{"formula": "wurtzite ZnO alloyed with Li and Sc at 8.33% and 8.33% of the cation sites, respectively", "case": "stress-free, one quasi-random Zn40Li4Sc4O48 cell", "xc": "r2SCAN+rVV10", "mean Sc bond length [Å]": 1.998}